Calculated properties

- In2AlGaS4 [I-42m]: DFT-LDA (remark: without LO-TO splitting) highest phonon wavenumber at q = 0 (without LO–TO splitting) 452 1/cm
- LaSc2NC2 [P-3m1], at the lattice parameters of LaSc2NO2: GGA-PBEsol (remark: without LO-TO splitting) highest phonon wavenumber at q = 0 (without LO–TO splitting) 558 1/cm
- Sr4Cu2N [I4/mmm]: PET-OMat-S (machine-learned potential) (remark: without LO-TO splitting) highest phonon wavenumber at q = 0 (without LO–TO splitting) 276 1/cm
- NaRuF6 [R-3]: BLYP (remark: without LO-TO splitting) highest phonon wavenumber at q = 0 (without LO–TO splitting) 621 1/cm